Simulation summary

At the DFT-PBEsol level, Hf diffusion along the Σ11 (113)[1-10] symmetric tilt grain boundary in fcc Rh (remark: the same calculation in r2SCAN missed its lab check) shows an activation energy for migration of the Hf–vacancy pair on Rh sites along [1-10] of 1.58 eV and an activation energy for migration of the Hf–vacancy pair on Rh sites along [33-2] of 2.45 eV.